Simulation summary

We ran r2SCAN ΔSCF on r2SCAN+rVV10 geometries on an O atom (bonded to C; one of 2 alike) of intact adsorbed dicobalt hexacarbonyl tert-butylacetylene on clean (001)-oriented C54 TiSi₂ surface (adsorbed at a surface density of 0.64 × 10¹⁴ per cm²) (remark: not checked against measurements; the thin slab distorts; the surface is metastable, as it has a lower form; partly dissociated, with a bond stretched by over 18%) and found that its initial-state part of the O 1s shift (relative to O bonded to C in gaseous CCTBA, after adding the adsorbate-free surface's work function) is -0.88 eV. When an yttrium substitutional on germanium (Y_Ge) in α-quartz germanium dioxide (P3₁21, No. 152) (charge 0, spin 1/2, about C1 symmetry, nucleus: O with 1 Ge at 1.81 Å and 1 Y at 2.48 Å, with the most spin) is calculated with hybrid DFT (HSE06) (remark: a lower, rearranged state exists), the local p-channel spin population (PAW-sphere projection) is 0.725 electrons. When one triplet O2 molecule in vitreous Al₃O₃N is calculated with r2SCAN on r2SCAN+rVV10 geometries (remark: not checked against measurements; a learned potential made the glass; the search can miss sites where the gas takes an electron or reacts; for the intact gas, which may also react with the glass; may be too low, as a cell with no path isn't counted; in some cells the gas reacts beyond the saddle, or the gas is partly an ion, which semilocal DFT favours, or some of the gas's spin passes to the glass, or another electronic state may be lower, or the barrier is only a lower bound for its path, or a lower path may be missing), the median diffusion barrier over 4 cells (highest point on the lowest-barrier path through the glass, relative to the lowest-energy site) is 3.28 eV. When Mnᵢ diffusion in c-boron arsenide (path: the lowest for long-range travel, charge 0) is calculated with hybrid DFT (HSE06) (remark: not checked against measurements), the migration barrier Em is 1.82 eV, the volume of migration, defined as +∂Em/∂p is 4.9 Å^3, the minimum ∂Em/∂ε_biax over orientations, (001) plane, tensile strain positive is -92 meV/%, the dE_m/dε for in-plane biaxial strain, (001) plane (ε > 0 in tension, max. over orientations) is -31 meV/%, the min. dE_m/dε over orientations (uniaxial stress ∥ [110], tensile ε > 0) is -118 meV/% and the upper limit over orientations of the slope of hopping barrier versus tensile strain, uniaxial loading along [110] is 38 meV/%. When the reaction Rh(cod)(Cp)* → Rh(cyclo[CCH2CH2CHCHCH2CH2CH])(Cp)* + H* on Rh(211) precovered with 11.2 H per nm² (1.78 nm² cell, cod: 1,5-cyclooctadiene) is calculated with harmonic transition-state theory on r2SCAN+rVV10//rev-vdW-DF2 (remark: the same calculation in rev-vdW-DF2 missed its lab check on clean surfaces' barriers; an adsorbate's ring lies on the surface, and has nearly left its metal; the barrier may be too high, as the path starts above the reactants' lowest state; the slab's lower magnetic state isn't used; may be too fast, as any rise to the separated fragments isn't counted), the log₁₀ of the forward rate constant kf (s⁻¹) at 200 °C is 4.0, the log₁₀ of the forward rate constant kf (s⁻¹) at 300 °C is 5.4 and the log₁₀ of the forward rate constant kf (s⁻¹) at 400 °C is 6.5. When Hf on Si's site next to Zr on Si's site in α-quartz SiO2 (P3221) (charge +1, spin 1/2, about C1 symmetry, nucleus: Zr with 6 O at 1.90 to 2.82 Å, part of the defect, 2.19 Å from the atom with the most spin) is calculated with r2SCAN on HSE06 geometries (remark: the isotropic part lacks core polarization; in a test radical the isotropic part was over 25% off the all-electron value), the ⁹¹Zr anisotropic hyperfine coupling constant b (A∥ = a + 2b) is -0.22 MHz. When a surface S atom (bonded to Ge, and to W of the adsorbate; 0.1 Å above the adsorbate-free surface's top heavy atom) beside the adsorbed product of the step S-H* + WF6 → S-WF5* + HF on SH/H-terminated Ge(100)-(2×1) (one of each per dimer, all SH on the same side of the dimer row) (adsorbed at a surface density of 0.78 × 10¹⁴ per cm²) is calculated with r2SCAN ΔSCF on r2SCAN+rVV10 geometries (remark: its lab check passed, but had no case like this; the product may have lower forms; less sure, as electrons probably drifted into a level that the hole pulls down), the binding energy Eb of the sulfur 2p3/2 level with respect to the vacuum level of the surface without adsorbates (calibrated to one measured line) is 166.88 eV. We ran hybrid DFT (HSE06) on Li on Zn's site next to W on In's site in InGaZnO4 (P2/m) (Ga and Zn ordered in rows, charge 0, spin 1, on the In site with 6 O at a mean 2.19 Å, about C1 symmetry, nucleus: In with 6 O at 2.14 to 2.23 Å, 3.33 Å from the atom with the most spin, mean of 2 alike) (remark: sensitive to the k-mesh; the isotropic part lacks core polarization) and found that its A(¹¹⁵In) principal value (smallest in magnitude) is 225 MHz, its A(¹¹⁵In) principal value (second largest in magnitude) is 226 MHz and its ¹¹⁵In HFC tensor principal value of greatest magnitude is 233 MHz. When gaseous RhCl4 (name: rhodium tetrachloride) is calculated with binary-encounter-Bethe (BEB) theory on G0W0 levels//ωB97X-D3(BJ) (remark: not checked against measurements), the total ionization cross section at an incident electron energy of 12 eV is 0.337 Å², the total ionization cross section at an incident electron energy of 15 eV is 2.58 Å², the total ionization cross section at an incident electron energy of 20 eV is 7.19 Å², the total ionization cross section at an incident electron energy of 30 eV is 13.1 Å², the total ionization cross section at an incident electron energy of 50 eV is 17.9 Å² and the total ionization cross section at an incident electron energy of 70 eV is 18.7 Å². When a boron substitutional on gallium complexed with the gallium vacancy (B_Ga–V_Ga) in gallium arsenide (GaAs) (charge 0, spin 3/2, about Cs symmetry, nucleus: As with 4 Ga at 2.45 to 2.47 Å, 8.35 Å from the atom with the most spin) is calculated with DD-PBE0 on HSE06 geometries (remark: the ground state is unsure), the spin-up minus spin-down electron count in the atom's Voronoi cell is 0.042 electrons. We ran HSE06 ΔSCF on a Si atom (bonded to 3 Si at 2.36 to 2.38 Å and 1 Ge at 2.42 Å; 5.6 Å from the defect's centre; 1.7 Å into the Si0.75Ge0.25 from the Si0.75Ge0.25/SiO2 interface at the channel's upper face) at interstitial H (charge 0; spin moment 1 μB; 1.4 Å into the amorphous SiO2 from the Si0.75Ge0.25/SiO2 interface at the channel's upper face) in a stack of HfO₂/SiO₂ on s-Si₀.₇₅Ge₀.₂₅(001) (pseudomorphic to Si) (remark: atoms' shifts narrowly missed their lab check; one small model of the interface; the alloy is an ordered stand-in; the mean of any spin-split line; the frozen core made Si's shifts 12% too large in test molecules) and found that its Si 2p BE shift (reference: mean line position inside defect-free Si₀.₇₅Ge₀.₂₅) is -0.06 eV. When Mn on a Si site at the Si-terminated NiSi₂(111)/O-terminated α-quartz SiO₂(0001) coincidence interface (solute in place of Si, 2.2 Å away from the interface plane, areal density one solute per 0.88 nm², 7:4 cell matching, rotation angle 19.1°, SiO₂ in-plane strains of 2.4% and 2.4%) is calculated with DFT (r2SCAN) (remark: not checked against measurements; an idealized interface, with no sites tried inside the SiO2; the partner has distorted), the bulk-to-segregation-site energy difference for the solute, substitutional in bulk NiSi₂ as reference (negative = exothermic segregation) is 0.95 eV. We ran hybrid DFT (HSE06) on C on O's site next to Ti on Hf's site in HfO2 (Pca21) (charge -1, spin 1/2, on the O site with 3 Hf at a mean 2.10 Å, about C1 symmetry, nucleus: Ti with 1 C at 1.89 Å and 6 O at 2.07 to 2.38 Å, part of the defect, 1.89 Å from the atom with the most spin) (remark: not checked against measurements; this charge is never the stable one; the electron may be partly the host's own) and found that its ⁴⁷Ti quadrupolar coupling constant is -52.0 MHz and its asymmetry of the EFG tensor is 0.68. We ran rev-vdW-DF2 on r2SCAN+rVV10 geometries on the reaction Se-Se + H2O → Se-OH + H-Se of one molecule with one Se-Se bond in vitreous As₂Se₃ (lowest value found among bonds of this type) (remark: barely checked against measurements; a learned potential made the glass; probably about 0.2 eV too low, to judge by coupled cluster on molecules) and found that its transition-state energy relative to the gas-phase molecule and pristine glass is 1.08 eV. When interstitial hydrogen near the interface between amorphous Al₂O₃ and monolayer MoS₂ (on the a-Al₂O₃ side, 6.5 Å from interface 1, bonds: 1 O at charge +1, 2 Al at charge -1) is calculated with HSE06+D3(BJ) (remark: one site in one model; shallow levels aren't counted), the stable net charge for a Fermi energy anywhere between the band edges of the MoS₂ monolayer is 1 e. When an Al atom (bonded to 5 O at 1.81 to 1.95 Å; bonded to the added O; 3.0 Å into the amorphous Al2O3 from the electrode's outer plane) at interstitial O (1.3 Å outside the electrode's outer plane) in a stack of amorphous Al2O3 between W(110) electrodes with 6.2 more O per nm² is calculated with LAK ΔSCF on r2SCAN geometries (remark: atoms' shifts narrowly missed their lab check; one small model of the interface; the stack has a lower, rebuilt form; the frozen core made Al's shifts 12% off in test molecules), the ΔEB(Al 2p) relative to the same atom in the defect-free system is 0.43 eV. When the reaction H2S(g) → S(surface) + H2(g) on bare Au(100) following sulfur adsorption, 0.7 × 10¹⁴ cm⁻² S added (simulation cell with a 1.34 nm² cross-section parallel to the surface) is calculated with r2SCAN+rVV10 (remark: this method missed its lab check), the cumulative average reaction energy up to this coverage, starting from zero is -0.67 eV. When ruthenium monosilicide (RuSi) (Pm-3m, No. 221) (shear plane (110), shear direction [1-11], remaining stresses zero) is calculated with DFT (r2SCAN), the stored elastic energy under 1.4% shear deformation is 1.0 meV/atom, the stored elastic energy under 3.5% shear deformation is 6.1 meV/atom, the stored elastic energy under 7% shear deformation is 25.6 meV/atom and the stored elastic energy under 10.5% shear deformation is 58.1 meV/atom. When an O atom (in CO; bonded to C) of the adsorbed product of the step CoCp(CO)2 → Co(C5H5)(CO)* + CO* on bare Pd(111) (coverage 0.95 per nm²) is calculated with PBEsol ΔSCF on r2SCAN+rVV10 geometries (remark: not checked against measurements; may be in another magnetic state; the product may have lower forms), the EB(O 1s) plus adsorbate-free surface work function, minus EB of O bonded to C in gaseous CoCp(CO)2 is -2.85 eV. We ran LAK with a full core hole on r2SCAN geometries on the mean spectrum of 64 random O atoms in a-InGaZnO (In:Ga:Zn = 2:1:1) (non-defective, convolved with a 1 eV broadening function, energies calibrated using the peak observed for ZnO) (remark: such values missed their lab check; a learned potential made the glass) and found that its photon energy at which the O K-edge absorption cross section first reaches 0.25 Mb is 531.76 eV, its O K-edge absorption centroid position in the 528–548 eV window is 538.41 eV and its position of the only O K-edge absorption peak is 533.8 eV. When Fe on Ga's site next to S on N's site in wurtzite GaN (P63mc) (charge 0, Cs symmetry, local vibrational mode: the 2nd highest of 3, in a phonon gap) is calculated with PBEsol at r2SCAN's lattice (remark: its lab check passed, but had no case like this), the harmonic frequency ω is 390 cm-1. When a single Ti atom adsorbed on Ag(111) at a biaxial strain of −1.5% is calculated with r2SCAN+rVV10 (remark: not checked against measurements), the surface migration energy by the hopping mechanism, easiest direction is 0.021 eV. When AlH₂(N(CH₃)₂) on Ni₂Al₃(10-11), Al termination is calculated with rev-vdW-DF2, the ΔZPE_ads is 0.04 eV, the work function change upon adsorption at one adsorbate per 1.21 nm² is -0.04 eV and the top harmonic vibrational frequency of the adsorbed species is 2980 cm-1. We ran r2SCAN+rVV10 on individual Ga atom on a free-standing 1H-MoSe₂ membrane with a defect cut from its upper face by removing one Mo and three Se atoms bonded to it (at the transition state for crossing the sheet) and found that its height above the mid-plane of the sheet is -2.44 angstrom, its Bader charge on the Ga atom is 0.43 e, its Hirshfeld moment on Ga is 0.14 μ_B, its total magnetic moment is 1 μ_B, its shortest Ga–Se interatomic distance is 2.80 angstrom and its shortest Ga–Mo interatomic distance is 3.02 angstrom. When the B-H interstitial pair in ruthenium (Ru) (P6₃/mmc, No. 194) (3.49 Å pair in a 96-site cell, first shells of 6 Ru for B and 6 Ru for H, 1 host atom common to both) is calculated with DFT (r2SCAN), the V_rel(pair) − ΣV_rel(isolated defects) is 0.0 Å^3, the maximum host-atom displacement is 0.13 angstrom, the Bader charge on B is -0.04 e, the d_min(B-Ru) is 2.01 angstrom, the Bader charge on H is -0.20 e and the d_min(H-Ru) is 1.90 angstrom. When N in an interstitial site at the Si-terminated CoSi₂(111)–Ru(0001) coincidence boundary (solute coverage 1 atom per 0.86 nm², 7:13 coincidence cell, 5.2° rotation, Ru strained 2% and 2%) is calculated with DFT (r2SCAN) (remark: not checked against measurements; an idealized interface, with no sites tried inside the Ru; the conductor would break within itself first), the free-surface segregation energy from its most stable form, which pushes one Co off its site into an interstice, in bulk CoSi2 (negative if bound) (solute on the CoSi2 fracture surface) is -1.33 eV. We ran hybrid DFT (HSE06) on N on O's site next to Sc on Zr's site in monoclinic ZrO2 (P21/c) (charge -1, spin 1/2, on the O site with 4 Zr at a mean 2.21 Å, about C1 symmetry, nucleus: Sc with 6 O at 2.03 to 2.26 Å and 1 N at 2.56 Å, part of the defect, 2.56 Å from the atom with the most spin) (remark: transition-metal guests' couplings missed their lab check; this charge is never the stable one) and found that its Fermi contact hyperfine coupling of ⁴⁵Sc is -1.49 MHz and its axial anisotropic part b of the scandium-45 hyperfine tensor (A∥ = a + 2b) is 5.50 MHz. We ran HISS on B on Al's site next to interstitial H in wurtzite AlN (P63mc) (net spin 0 μB at charge +1 and 1 μB at charge 0) (remark: one charge is never the lowest (negative U); such values missed their lab check) and found that its emission linewidth at 0 K for electron capture by the +1 charge state is 0.52 eV and its emission bandwidth at 0 K for hole capture by a center of charge 0 is 0.86 eV. We ran rev-vdW-DF2 on the reaction Si₃H₈* → SiH₃SiH₂SiH₂* + H* on Ni/Si-terminated NiSi(111) precovered with 1.9 (EtCp) per nm² (1.54 nm² of surface per periodic cell) (remark: a lower path, on which other bonds change too, may exist) and found that its Si–H distance in the transition state, breaking bond is 1.62 angstrom, its absolute value of the transition-state imaginary frequency, frozen slab is 255 cm-1, its net Bader charge of the adsorbate at the transition state is -0.46 e and its zero-point energy correction to the forward activation energy is -0.05 eV. We ran hybrid DFT (HSE06) on a nitrogen substitutional on carbon complexed with a titanium substitutional on silicon (N_C–Ti_Si) in 4H-silicon carbide (P6₃mc, No. 186) (4H polytype, charge 0, spin 1/2, on the hexagonal site of C and the quasi-cubic site of Si, about Cs symmetry, nucleus: Ti with 3 C at 2.01 to 2.13 Å and 1 N at 2.11 Å, part of the defect and with the most spin) (remark: transition-metal guests' couplings missed their lab check; much of the isotropic part may be the PAW potential's error; the orbital term is left out, and may be large) and found that its ⁴⁷Ti hyperfine matrix eigenvalue with the smallest absolute value is 9.81 MHz, its intermediate-magnitude principal value of the ⁴⁷Ti hyperfine tensor is 32.1 MHz, its ⁴⁷Ti hyperfine matrix eigenvalue with the largest absolute value is 59.9 MHz and its core-polarization contribution to the ⁴⁷Ti isotropic hyperfine coupling is 51.2 MHz. When gaseous Ru(EtCp)Me(CO)2 (name: dicarbonyl(ethylcyclopentadienyl)(methyl)ruthenium) is calculated with G0W0@ωB97X-D3(BJ)//ωB97X-D3(BJ) (remark: not checked against measurements), the ionisation energy of occupied level 7, counted from the highest, degenerate levels grouped is 12.6 eV, the ionisation energy of occupied level 8, counted from the highest, degenerate levels grouped is 12.7 eV, the ionisation energy of occupied level 9, counted from the highest, degenerate levels grouped is 13.1 eV, the ionisation energy of occupied level 10, counted from the highest, degenerate levels grouped is 13.5 eV, the ionisation energy of occupied level 11, counted from the highest, degenerate levels grouped is 13.6 eV and the ionisation energy of occupied level 12, counted from the highest, degenerate levels grouped is 14.1 eV. We ran LAK ΔSCF on r2SCAN geometries on a Ga atom (with a share of the trapped electrons; neighbours O at 1.89, 1.93 and 1.93 Å; nearest metal Zn at 2.51 Å; 1.71 Å from the defect) at an O vacancy (charge 0; the missing O was bonded to 1 Ga and 3 Zn; nearest metals Zn at 1.6 Å, Ga at 1.7 Å, Zn at 2.3 Å, Zn at 2.5 Å and In at 3.2 Å) in a-InGaZnO (In:Ga:Zn = 3:2:1) (remark: not checked against measurements; a learned potential made the glass) and found that its Ga 2p chemical shift in binding energy, referenced to the average of all Ga sites in the defect-free film is -0.79 eV.